{"compound": "AlB2-type tantalum diboride", "space_group": "#191", "method": "GGA-PBE", "density of states within about 0.2 eV of the Fermi level [states/eV per atom]": 0.355, "mean Fermi velocity [10⁵ m/s]": 8.455}
{"compound": "fluorite-type cobalt disilicide", "space_group": "#225", "system": "at 2 gigapascals", "method": "GGA-PBE", "density of states within about 0.2 eV of the Fermi level [states/eV per atom]": 0.351, "mean Fermi velocity [10⁵ m/s]": 7.283}